trigonal MgPb2S3 (P-3m1) by LDA => hole mass (harmonic mean over directions) 0.233 m_e